Simulation summary

crystal & space group & case & theory & remark & result \\
\hline
ZrIrAs & P31m & - & rMGGAC & - & density of electronic states g(E) within roughly 0.4 eV on either side of the Fermi level 0.556 states/eV per atom \\
MoRu3Al2 & P4/mmm & (101) surface, 8.5 Å film & vdW-DF3-opt2 & doubtful: it includes the strain energy of another functional's geometry & specific surface energy 3.06 J m⁻² \\
Pb2SnSSe2(010) slab & Imm2 & 12.0 Å film & PBEsol & - & E_vac − E_VBM 4.25 eV \\
Y2C & - & slab model of the (10-11) surface, about 9 Å thick & LDA & - & WF 2.90 eV \\
PtAuAg2(11-20) slab & P-6m2 & 8.4 Å film & HSE06 & - & calculated E_gap 0.00 eV \\
2H-WS2 & P63/mmc & Li substituting for W, 1 in 8 & LDA & doubtful & total magnetization of the cell 0.159 μB; highest spin moment of any atom 0.020 μB \\
AgZnGa & P3m1 & - & LDA & - & density of electronic states g(E) within roughly 0.4 eV on either side of the Fermi level 0.331 states/eV per atom \\
SrCaPtAl & R3m & (11-20) surface, 8.6 Å film & r2SCAN & - & WF 3.17 eV \\
In2CoNiSb2 & R3m & - & r2SCAN & - & volume per atom 19.6 A^3/atom \\
Ca2MgO3 & P-3m1 & As substituting for O (next to 3 Ca and 3 Mg), 1 in 12 & DD-r²SCANH & - & calculated largest eigenvalue gap in the neighborhood of the Fermi level 2.434 eV; calculated E_LUMO − E_HOMO 2.249 eV; total magnetization of the cell 1 μB; highest spin moment of any atom 0.361 μB \\
ordered Cd0.2Zn0.8Te(010) slab & Cm & 4.3 Å film & PBEsol & - & specific surface energy 0.26 J m⁻² \\
Ba2TiTaO6 & Fm-3m & point defect V_Ti⁰, 40-atom cell, from the pure elements & r²SCAN+SOC & - & defect formation enthalpy ΔHf 5.15 eV \\
TlCdSbCl6 & P312 & point defect V_Cl⁰, 27-atom cell & HSE06 & doubtful & calculated largest eigenvalue gap in the neighborhood of the Fermi level 1.899 eV \\
Zr2TaFe(110) slab & P4mm & 10.9 Å film & LDA & doubtful: it includes the strain energy of another functional's geometry & specific surface energy 2.20 J m⁻² \\
Sr3Cr2O8(100) slab & C2 & 8.6 Å film & HSE06 & doubtful: it includes the strain energy of another functional's geometry & specific surface energy 0.55 J m⁻² \\
La6CN2 & P-1 & (100) surface, 10.7 Å film & r2SCAN & - & density of electronic states g(E) within roughly 0.2 eV on either side of the Fermi level 0.884 states/eV per atom \\
Ta2PdSe6 & C2/m & point defect Hf_Ta, 1 in 6 & SevenNet-0 (machine-learned potential) & doubtful: it includes the strain energy of another functional's geometry & ΔE_sub -1.10 eV \\
Y2V2O7 & Fd-3m & Ta substituting for V, 1 in 8 & r2SCAN & - & spin polarization ratio near the Fermi energy 99.77 %; total magnetization of the cell 8 μB; highest spin moment of any atom 1.115 μB \\
Ti4Cr2C3N3 & P3m1 & point defect Si_C (site 3 of 3), 1 in 12 & PBEsol & - & unit cell dimension a 3.009 Å; c lattice constant 14.41 Å; mean dopant–neighbour distance over the 6 closest atoms 2.335 Å; volume change per atom 1.741 % \\
VCr(110) slab & Imma & 7.0 Å film & r2SCAN & - & calculated E_gap 0.00 eV \\
Cs2SrMnBr6 & P-3m1 & (10-10) surface, 6.7 Å film & SOGGA & doubtful: it includes the strain energy of another functional's geometry & specific surface energy 0.07 J m⁻² \\
SrRh2Sn2 & P4/nmm & - & r²SCAN+SOC & - & density of electronic states g(E) within roughly 0.2 eV on either side of the Fermi level 0.517 states/eV per atom \\
BaCaCdAs2(010) slab & Cmc2_1 & 8.8 Å film & HSE06 & - & calculated minimum vertical band gap 1.075 eV \\
Ag7Cu3 & Amm2 & - & PBEsol & - & lowest optical phonon frequency at Γ (imaginary shown as negative) 73.36 cm-1 \\